{"formula": "intermetallic Au5Ga", "sg": "Cmmm", "xc": "r²SCAN", "⟨V_Bader⟩(Au) [Å³]": 18.2, "⟨V_Bader⟩(Ga) [Å³]": 12.7}
{"formula": "ScPt5Al2", "sg": "I4/mmm", "xc": "r²SCAN", "⟨V_Bader⟩(Sc) [Å³]": 9.5, "⟨V_Bader⟩(Pt) [Å³]": 20.4, "⟨V_Bader⟩(Al) [Å³]": 4.4}
{"formula": "Mg3In4Sn4", "sg": "C2/m", "xc": "r²SCAN", "⟨V_Bader⟩(Mg) [Å³]": 8.1, "⟨V_Bader⟩(In) [Å³]": 29.0, "⟨V_Bader⟩(Sn) [Å³]": 34.9}
{"formula": "beryllium vanadium oxide BeV2O6", "sg": "C2/c", "xc": "r²SCAN", "⟨V_Bader⟩(Be) [Å³]": 1.4, "⟨V_Bader⟩(V) [Å³]": 7.8, "⟨V_Bader⟩(O) [Å³]": 19.4}
{"formula": "lutetium copper sulfide LuCu3S3", "sg": "R-3", "xc": "r²SCAN", "⟨V_Bader⟩(Lu) [Å³]": 13.3, "⟨V_Bader⟩(Cu) [Å³]": 12.6, "⟨V_Bader⟩(S) [Å³]": 22.6}
{"formula": "Fe2Co5SiB2", "sg": "P4/mbm", "xc": "r²SCAN", "⟨V_Bader⟩(Fe) [Å³]": 10.1, "⟨V_Bader⟩(Co) [Å³]": 10.5, "⟨V_Bader⟩(Si) [Å³]": 10.7, "⟨V_Bader⟩(B) [Å³]": 7.3}
{"formula": "intermetallic CoPt9Al2", "sg": "P4/mmm", "xc": "r²SCAN", "⟨V_Bader⟩(Co) [Å³]": 9.8, "⟨V_Bader⟩(Pt) [Å³]": 17.3, "⟨V_Bader⟩(Al) [Å³]": 5.1}
{"formula": "cesium lanthanum manganese telluride CsLaMnTe3", "sg": "Cmcm", "xc": "r2SCAN+rVV10", "⟨V_Bader⟩(Cs) [Å³]": 40.2, "⟨V_Bader⟩(La) [Å³]": 23.3, "⟨V_Bader⟩(Mn) [Å³]": 16.8, "⟨V_Bader⟩(Te) [Å³]": 50.9}
{"formula": "lanthanum nickel arsenide LaNiAs2", "sg": "P4/nmm", "xc": "r²SCAN", "⟨V_Bader⟩(La) [Å³]": 21.6, "⟨V_Bader⟩(Ni) [Å³]": 12.7, "⟨V_Bader⟩(As) [Å³]": 23.8}
{"formula": "Ta2Nb9", "sg": "C2/m", "xc": "r²SCAN", "⟨V_Bader⟩(Ta) [Å³]": 19.2, "⟨V_Bader⟩(Nb) [Å³]": 17.8}
{"formula": "manganese tris(metaphosphate)", "sg": "Pccn", "xc": "r2SCAN+U", "⟨V_Bader⟩(Mn) [Å³]": 7.7, "⟨V_Bader⟩(P) [Å³]": 2.8, "⟨V_Bader⟩(O) [Å³]": 16.1}
{"formula": "chromium manganese rhodium germanide CrMnRhGe", "sg": "F-43m", "xc": "r²SCAN", "⟨V_Bader⟩(Cr) [Å³]": 11.3, "⟨V_Bader⟩(Mn) [Å³]": 11.0, "⟨V_Bader⟩(Rh) [Å³]": 17.3, "⟨V_Bader⟩(Ge) [Å³]": 15.1}